Calculations on a Cl atom (bonded to Cl, and to Zr of the surface) of intact adsorbed Cl2 on bare monoclinic-phase ZrO2 (-111) substrate (adsorbate coverage of 0.75 per nm²) with r2SCAN+rVV10 (remark: at best metastable, as a reacted form is lower) yield a Cl-Cl bond distance of 2.07 Å, a distance from adsorbate Cl to the bonded surface Zr atom of 2.68 Å and a vertical offset Δz from the highest non-H atom of the pre-adsorption surface of 1.2 Å.